MS1 gives Co1 P2 Ru1 Ti1 in I-4m2, #119 a N(E) within ~0.2 eV of E_F of 0.454 states/eV per atom.
HISS gives Cu2 In1 Sb2 Sn1 in R3m, #160 (remark: doubtful: it relaxed to a cell whose proportions differ from the given one's by over 8%) a N(E) within ~0.2 eV of E_F of 0.297 states/eV per atom.
DFT-PBEsol gives Ir2 Ni1 Si6 in P-3m1, #164 (same cell size and shape as Co2NiSi6) a N(E) within ~0.2 eV of E_F of 0.208 states/eV per atom.
hybrid DFT (HSE06) gives Ru1 Ta2 Zr2 in I4/mmm, #139 (same cell size and shape as Ta2Nb2Ru) a N(E) within ~0.2 eV of E_F of 0.794 states/eV per atom.